| compound | space group | functional | number of 2p electrons per oxygen atom in filled states | occupied O 2p band centre relative to the VBM [eV] |
|---|---|---|---|---|
| rhombohedral PbMg$_3$(CO$_3$)$_4$ | R32, rhombohedral | DFT-r2SCAN | 4.9 | -3.63 |